Computed values

α-quartz silicon(IV) oxide(0001) surface, t_film = 10.9 Å
functional: HSE06@PBE
conduction band minimum below the vacuum level: 4.07 eV
measured: SiO2 (amorphous): electron affinity 0.9 eV (300 K, approximate)

ordered W0.5Mo0.5Se2 (space group Pmmn), freestanding sheet, 2L
functional: DFT-HSE06
conduction band minimum below the vacuum level: 3.72 eV

Pb2SSe (space group P4/mmm), (110) surface, 6.0 Å film
functional: HSE06@PBE
conduction band minimum below the vacuum level: 2.72 eV

GaInSeTe (space group P3m1), freestanding sheet, 3L
functional: DFT (LDA)
remark: doubtful
conduction band minimum below the vacuum level: 4.86 eV